According to r²SCAN+SOC, the (100) surface of Ag8Sn3 (C2/m) (9.1 Å film) (remark: doubtful) has a near-Fermi-level density of states (DOS, window half-width ≈ 0.2 eV) of 0.341 states/eV per atom.
According to DFT (PBEsol), tetragonal SrCoSi (P4/nmm, #129) has a near-Fermi-level density of states (DOS, window half-width ≈ 0.2 eV) of 0.578 states/eV per atom, an arithmetic mean of the Voigt and Reuss shear moduli of 31.29 GPa, a Hill Young's modulus EH of 74.88 GPa, a c11 of 127.9 GPa, a c12 of 29.54 GPa and a c13 of 20.64 GPa.
According to N12, the (101) surface of La3W2N6 (I4/mmm) (11.7 Å film) has a near-Fermi-level density of states (DOS, window half-width ≈ 0.2 eV) of 0.297 states/eV per atom.
At the DFT-LDA level, the (010) surface of Ga2PSb (C2/m) (7.3 Å film) (remark: doubtful) shows a near-Fermi-level density of states (DOS, window half-width ≈ 0.2 eV) of 0.381 states/eV per atom.
At the hybrid DFT (HSE06) level, tetragonal Hf2TaNi (P4/mmm, #123) shows a near-Fermi-level density of states (DOS, window half-width ≈ 0.2 eV) of 0.530 states/eV per atom and an average Fermi velocity of 3.623 10⁵ m/s.
According to hybrid DFT (HSE06), the (110) facet of monoclinic Sr6GeN2 (C2/m, #12) (film 9.5 angstroms in thickness) has a near-Fermi-level density of states (DOS, window half-width ≈ 0.2 eV) of 0.507 states/eV per atom.
At the DFT (PBEsol) level, V3Ga2 (P4/mbm) shows a near-Fermi-level density of states (DOS, window half-width ≈ 0.2 eV) of 0.527 states/eV per atom, a c11 of 207.0 GPa, a c12 of 208.1 GPa, a c13 of 115.9 GPa, a c33 of 261.2 GPa and a c44 of 138.8 GPa.
At the rVV10 level, rhombohedral VSn2Se6 (R-3, #148) (remark: not the ground state; doubtful) shows a near-Fermi-level density of states (DOS, window half-width ≈ 0.2 eV) of 0.582 states/eV per atom, an arithmetic mean of the Voigt and Reuss shear moduli of 14.36 GPa, a Hill Young's modulus EH of 38.57 GPa, a c11 of 92.82 GPa, a c12 of 30.71 GPa and a c13 of 28.72 GPa.
According to DFT (r2SCAN), the (10-10) facet of trigonal Mn2Ga2Sn (P-3m1, #164) (film 7.5 angstroms in thickness) has a near-Fermi-level density of states (DOS, window half-width ≈ 0.2 eV) of 0.481 states/eV per atom, an electron spin polarization in an energy window around EF of -12.45 % and a largest atomic spin magnetic moment of 3.931 μB.
At the DFT (r2SCAN) level, the (11-20) facet of hexagonal ZrPdAg (P63/mmc, #194) (film 4.7 angstroms in thickness) shows a near-Fermi-level density of states (DOS, window half-width ≈ 0.2 eV) of 0.796 states/eV per atom.
At the hybrid DFT (HSE06) level, tetragonal CaLaCo4As4 (P4/mmm, #123) shows a near-Fermi-level density of states (DOS, window half-width ≈ 0.2 eV) of 0.363 states/eV per atom, an electron spin polarization in an energy window around EF of -11.06 % and a largest atomic spin magnetic moment of 1.130 μB.
According to HSE12s, the (100) facet of monoclinic Nb3Rh7 (C2/m, #12) (film 6.9 angstroms in thickness) has a near-Fermi-level density of states (DOS, window half-width ≈ 0.2 eV) of 0.555 states/eV per atom.
At the DFT (PBEsol) level, the (110) facet of orthorhombic Y2Cu2Ga (Cmmm, #65) (film 7.7 angstroms in thickness) shows a near-Fermi-level density of states (DOS, window half-width ≈ 0.2 eV) of 0.740 states/eV per atom.
At the DFT (r2SCAN) level, tetragonal HfTiMoCu (P4mm, #99) shows a near-Fermi-level density of states (DOS, window half-width ≈ 0.2 eV) of 0.871 states/eV per atom and an average Fermi velocity of 3.676 10⁵ m/s.
According to DFT (PBEsol), tetragonal AgCu2Al4 (I4mm, #107) has a near-Fermi-level density of states (DOS, window half-width ≈ 0.2 eV) of 0.335 states/eV per atom.
At the DFT (PBEsol) level, a slab cut parallel to the (110) plane of Y3ScIn4 (≈10 Å thick, In → Ga substitution at the outermost In sites) shows a near-Fermi-level density of states (DOS, window half-width ≈ 0.2 eV) of 0.786 states/eV per atom.
According to hybrid DFT (HSE06), the (110) surface of NbNiSn (F-43m) (10.5 Å film) has a near-Fermi-level density of states (DOS, window half-width ≈ 0.2 eV) of 0.294 states/eV per atom.
At the optB86b-vdW level, the (110) facet of monoclinic Y2Nb2C3 (C2/m, #12) (film 9.7 angstroms in thickness) shows a near-Fermi-level density of states (DOS, window half-width ≈ 0.2 eV) of 0.530 states/eV per atom.
According to hybrid DFT (HSE06), rhombohedral YNi2CuGa4 (R-3m, #166) has a near-Fermi-level density of states (DOS, window half-width ≈ 0.2 eV) of 0.346 states/eV per atom.
According to optB88-vdW, the (100) facet of tetragonal BaAuIn2Ge (I4mm, #107) (film 4.7 angstroms in thickness) has a near-Fermi-level density of states (DOS, window half-width ≈ 0.2 eV) of 0.557 states/eV per atom.
According to TM, a slab cut parallel to the (100) plane of SrPd2Si2 (≈8 Å thick, Pd → Pt substitution at the outermost Pd sites) has a near-Fermi-level density of states (DOS, window half-width ≈ 0.2 eV) of 0.424 states/eV per atom.
According to DFT (r2SCAN), a slab cut parallel to the (110) plane of Zr3Ag5 (≈7 Å thick, Ag → Au substitution at the outermost Ag sites) has a near-Fermi-level density of states (DOS, window half-width ≈ 0.2 eV) of 0.627 states/eV per atom.
According to PBEsol+SOC, the (11-20) facet of rhombohedral Ni3Cu (R-3m, #166) (film 3.7 angstroms in thickness) has a near-Fermi-level density of states (DOS, window half-width ≈ 0.2 eV) of 1.488 states/eV per atom, a largest atomic spin magnetic moment of 0.771 μB and a max. abs. orbital moment on a single atom of 0.058 μB.
At the DFT (r2SCAN) level, the (110) surface of Ti3Ta2Ru4Co (P4mm) (4.3 Å film) shows a near-Fermi-level density of states (DOS, window half-width ≈ 0.2 eV) of 0.778 states/eV per atom.
According to HISS, the (100) surface of SrPd4Si4 (I4/m) (8.3 Å film) has a near-Fermi-level density of states (DOS, window half-width ≈ 0.2 eV) of 0.171 states/eV per atom.
According to MS-B86bl, a slab cut parallel to the (110) plane of Au3Sn2Sb (thickness: approx. 13 Å, indexing: ordered cell, substitution: Si for outermost Sn) (remark: doubtful) has a near-Fermi-level density of states (DOS, window half-width ≈ 0.2 eV) of 0.408 states/eV per atom.
According to DFT (PBEsol), the (100) facet of orthorhombic MgRuGa (Amm2, #38) (film 14.7 angstroms in thickness) has a near-Fermi-level density of states (DOS, window half-width ≈ 0.2 eV) of 0.484 states/eV per atom.
According to r²SCAN+SOC, the (001) facet of orthorhombic BaAuGa2 (Cmcm, #63) (film 14.4 angstroms in thickness) has a near-Fermi-level density of states (DOS, window half-width ≈ 0.2 eV) of 0.514 states/eV per atom.
At the MS-B86bl level, the (100) facet of orthorhombic PtTe5 (Cmmm, #65) (film 6.2 angstroms in thickness) shows a near-Fermi-level density of states (DOS, window half-width ≈ 0.2 eV) of 0.589 states/eV per atom.
At the r²SCAN+rVV10 level, cubic VCrMnGe (F-43m, #216) (remark: doubtful) shows a near-Fermi-level density of states (DOS, window half-width ≈ 0.2 eV) of 0.516 states/eV per atom, an average Fermi velocity of 2.597 10⁵ m/s, an electron spin polarization in an energy window around EF of -99.83 % and a largest atomic spin magnetic moment of 1.796 μB.
According to r²SCAN+SOC, rhombohedral Ba2PtCuZn6 (R-3m, #166) has a near-Fermi-level density of states (DOS, window half-width ≈ 0.2 eV) of 0.501 states/eV per atom.
According to WC, the (100) facet of orthorhombic TiCu3 (Pmmn, #59) (film 4.3 angstroms in thickness) has a near-Fermi-level density of states (DOS, window half-width ≈ 0.2 eV) of 0.961 states/eV per atom.